Computed values

Within r²SCAN, Ti2Ta8Ru (space group C2/m) is found to have an average net Bader charge per Ti atom of 1.00 e, an average net Bader charge per Ta atom of -0.04 e and an average net Bader charge per Ru atom of -1.70 e.
Within r²SCAN, KMn(SeO4)2 (space group P-1) is found to have an average net Bader charge per K atom of 0.91 e, an average net Bader charge per Mn atom of 1.92 e, an average net Bader charge per Se atom of 2.98 e and an average net Bader charge per O atom of -1.10 e.